First-principles data

DFT-PBEsol predicts that BAs (space group F-43m) ((110) biaxial tension, equal in-plane strains, zero out-of-plane normal stress) has a mean in-plane true stress (at 12% biaxial strain) of 25.8 GPa, a mean in-plane true stress (at 14% biaxial strain) of 27.0 GPa, a mean in-plane true stress (at 16% biaxial strain) of 27.5 GPa, a mean in-plane true stress (at 18% biaxial strain) of 27.5 GPa and a mean in-plane true stress (at 20% biaxial strain) of 26.7 GPa. DFT-PBEsol predicts that PtAl2 (space group Fm-3m) (fluorite lattice, stretched by the same strain in all directions in the (100) plane, thickness free to change) has a mean in-plane true stress (at 0.8% biaxial strain) of 1.25 GPa, a mean in-plane true stress (at 2% biaxial strain) of 3.16 GPa, a mean in-plane true stress (at 4% biaxial strain) of 6.57 GPa, a mean in-plane true stress (at 6% biaxial strain) of 9.99 GPa, a mean in-plane true stress (at 8% biaxial strain) of 13.0 GPa and a mean in-plane true stress (at 10% biaxial strain) of 15.7 GPa. RPBE gives GaSb (space group F-43m) (in biaxial tension in (100), equal strains in the plane, free along its normal) a mean in-plane true stress (at 12% biaxial strain) of 5.36 GPa, a mean in-plane true stress (at 14% biaxial strain) of 5.72 GPa, a mean in-plane true stress (at 16% biaxial strain) of 5.89 GPa, a mean in-plane true stress (at 17% biaxial strain) of 5.94 GPa, a mean in-plane true stress (at 18% biaxial strain) of 5.90 GPa and a mean in-plane true stress (at 19% biaxial strain) of 5.78 GPa. DFT-r2SCAN gives SiC (space group F-43m) ((110) biaxial tension, equal in-plane strains, zero out-of-plane normal stress) a mean in-plane true stress (at 12% biaxial strain) of 42.9 GPa, a mean in-plane true stress (at 14% biaxial strain) of 45.2 GPa, a mean in-plane true stress (at 16% biaxial strain) of 46.4 GPa, a mean in-plane true stress (at 18% biaxial strain) of 46.5 GPa, a mean in-plane true stress (at 20% biaxial strain) of 45.6 GPa and a mean in-plane true stress (at 22% biaxial strain) of 43.8 GPa.